HSE06 run on NbW6Mo (#65), Hf_Nb, 1/4 substitution finished: substitution energy = 0.62 eV
SevenNet-0+D3(BJ) (machine-learned potential) run on Ag2HgSiS4 (#31), Cu_Hg, 1/4 substitution finished: substitution energy = 0.01 eV
PET-OMat-S (machine-learned potential) run on Mo3B2 (#127), Cr_Mo (12-fold site), 1/18 substitution finished: substitution energy = -0.25 eV
HSE06 run on D022 VAl3, Au_Al (site 2 of 2), 1/27 substitution finished: substitution energy = 0.50 eV
PBEsol run on TiV (P4/nmm), Zr substituting for Ti, 1 in 16 finished: substitution energy = 0.17 eV
PET-MAD-S 1.6 (machine-learned potential) run on CsMg4Bi3 (#123), In_Mg, 1/16 substitution finished: substitution energy = 0.88 eV
r²SCAN run on Hf5TiN6 (#155), Pb_Hf (site 1 of 2), 1/20 substitution (remark: doubtful: two programs disagree under PBEsol) finished: substitution energy = 7.25 eV
PBEsol run on D022 TaPd3 (#139), Ag_Pd (site 2 of 2), 1/27 substitution finished: substitution energy = 1.12 eV
LDA run on FeCu4S4 (I-42m), Mn substituting for Fe, 1 in 4 (remark: doubtful: it includes the strain energy of another functional's geometry) finished: substitution energy = -0.21 eV
LDA run on 4H(b)-TaSe2, Ge_Se (site 1 of 2), 1/24 substitution (remark: doubtful: it includes the strain energy of another functional's geometry) finished: substitution energy = 1.95 eV
SG4 run on Zr5Pb3 (#193), Ti_Zr (8-fold site), 1/20 substitution (remark: doubtful: it includes the strain energy of another functional's geometry) finished: substitution energy = 0.23 eV
HSE06 run on Si4Ge3Sn (C2), Sb substituting for Sn, 1 in 6 (remark: doubtful) finished: substitution energy = 0.60 eV
BEEF-vdW run on MgRhPdZn (#216), Ca_Mg, 1/8 substitution (remark: doubtful) finished: substitution energy = 0.72 eV
HSE06 run on scheelite-type LuVO4, K_Lu, 1/8 substitution (remark: doubtful: the cell isn't fully relaxed) finished: substitution energy = 11.10 eV
SevenNet-0 (machine-learned potential) run on YScRhNi (#216), Nb_Sc, 1/8 substitution finished: substitution energy = 1.12 eV
r²SCAN run on YbPdTl (#157), Ga_Tl, 1/9 substitution finished: substitution energy = -0.46 eV
mBEEF run on SbPbF7 (#2), Sn_Pb, 1/4 substitution (remark: doubtful: it includes the strain energy of another functional's geometry) finished: substitution energy = 0.56 eV
r2SCAN+SOC run on TaIrSi (#62), W_Ta, 1/8 substitution (remark: doubtful: it includes the strain energy of another functional's geometry) finished: substitution energy = 1.55 eV
PBEsol run on Ca4Bi2O (I4/mmm), Se substituting for Bi, 1 in 10 (remark: doubtful) finished: substitution energy = -0.81 eV
r²SCAN run on CuInSiO4 (#74), Bi_Si, 1/6 substitution finished: substitution energy = 4.43 eV
rVV10 run on tetradymite-type Bi2Te2Se (R-3m), Hf substituting for Bi, 1 in 14 (remark: doubtful) finished: substitution energy = -1.35 eV
r²SCAN run on Zr5Pt3 (#193), Nb_Zr (8-fold site), 1/20 substitution finished: substitution energy = 0.23 eV
PET-OMAD-S (machine-learned potential) run on high-pressure cubic PdF2, Al_Pd, 1/8 substitution finished: substitution energy = -7.55 eV
r²SCAN run on stannite Ag2CdSnSe4, Cl_Se, 1/20 substitution (remark: doubtful) finished: substitution energy = -0.12 eV
PET-OMat-S (machine-learned potential) run on Cu2ZnAlSe4 (#121), Ga_Al, 1/4 substitution finished: substitution energy = 0.61 eV
r²SCAN run on Zr3O (#167), Cl_O, 1/8 substitution (remark: doubtful) finished: substitution energy = 4.80 eV
r²SCAN run on Ti2MoCo (#225), Hf_Ti, 1/16 substitution finished: substitution energy = 0.35 eV
r2SCAN+rVV10 run on Zn2SnSiP4 (I-4), Pb substituting for Si, 1 in 5 finished: substitution energy = 1.45 eV
r2SCAN+D3(BJ) run on HfSe3 (#11), Rh_Se (site 1 of 3), 1/24 substitution finished: substitution energy = 1.79 eV
PET-OMAD-S (machine-learned potential) run on La3Au3Sb4 (#220), P_Sb, 1/16 substitution finished: substitution energy = 0.38 eV
r²SCAN run on TiNbGaC (#187), Ta_Nb, 1/8 substitution finished: substitution energy = -0.01 eV
HSE06 run on Pb4SSeTe2 (#166), Cl_Se, 1/4 substitution (remark: doubtful) finished: substitution energy = 0.11 eV